Computed values

chlorine substituting for oxygen in amorphous indium zinc oxide with In:Zn = 2:1
functional: DFT-r2SCAN
remark: a learned potential made the glass; not checked against measurements
site-to-site standard deviation of the oxygen vacancy filling energy (from ½Cl₂, charge +2 → +1, EF at the conduction band minimum): 1.11 eV

a-InGaZnO (In:Ga:Zn = 1:1:2) with one O atom replaced by Cl
functional: HSE06 (relaxed in HSE06)
remark: a learned potential made the glass; not checked against measurements; the sites that gave a value needn't be typical
site-to-site standard deviation of the oxygen vacancy filling energy (from ½Cl₂, charge 0 → +1, EF at the conduction band minimum): 0.33 eV

a-InGaZnO (In:Ga:Zn = 2:1:2) with one O atom replaced by Cl
functional: DFT-HSE06
remark: a learned potential made the glass; not checked against measurements
site-to-site standard deviation of the oxygen vacancy filling energy (from ½Cl₂, charge +2 → +1, EF at the conduction band minimum): 0.51 eV

one F atom replacing one O atom in a-InGaZnO₄ cooled at a rate of 270 K ps⁻¹
functional: HISS
remark: a learned potential made the glass; not checked against measurements; the sites that gave a value needn't be typical
site-to-site standard deviation of the oxygen vacancy filling energy (from ½F₂, charge 0 → +1, EF at the conduction band minimum): 0.51 eV
site-to-site standard deviation of the oxygen vacancy filling energy (from ½F₂, charge +2 → +1, EF at the conduction band minimum): 0.73 eV

fluorine substituting for oxygen in amorphous indium gallium oxide with In:Ga = 1:5
functional: DFT-HSE06
remark: a learned potential made the glass; not checked against measurements
site-to-site standard deviation of the oxygen vacancy filling energy (from ½F₂, charge +2 → +1, EF at the conduction band minimum): 0.77 eV

chlorine substituting for oxygen in amorphous gallium zinc oxide with Ga:Zn = 1:5
functional: DD-PBE0
remark: a learned potential made the glass; not checked against measurements
site-to-site standard deviation of the oxygen vacancy filling energy (from ½Cl₂, charge +2 → +1, EF at the conduction band minimum): 0.72 eV

N on O's site in amorphous Ga-Zn oxide (Ga:Zn = 1:2)
functional: HSE06 (relaxed in HSE06)
remark: a learned potential made the glass; not checked against measurements, and a related check on crystals missed
site-to-site standard deviation of the oxygen vacancy filling energy (from ½N₂, charge 0 → -1, EF at the conduction band minimum): 0.44 eV
site-to-site standard deviation of the oxygen vacancy filling energy (from ½N₂, charge +2 → -1, EF at the conduction band minimum): 0.66 eV

N on O's site in amorphous Ga-Zn oxide (Ga:Zn = 1:1)
functional: DFT-HSE06
remark: a learned potential made the glass; not checked against measurements, and a related check on crystals missed
site-to-site standard deviation of the oxygen vacancy filling energy (from ½N₂, charge 0 → -1, EF at the conduction band minimum): 0.58 eV
site-to-site standard deviation of the oxygen vacancy filling energy (from ½N₂, charge +2 → -1, EF at the conduction band minimum): 0.81 eV

chlorine substituting for oxygen in amorphous indium gallium oxide with In:Ga = 1:1
functional: DFT-HSE06
remark: a learned potential made the glass; not checked against measurements
site-to-site standard deviation of the oxygen vacancy filling energy (from ½Cl₂, charge +2 → +1, EF at the conduction band minimum): 0.63 eV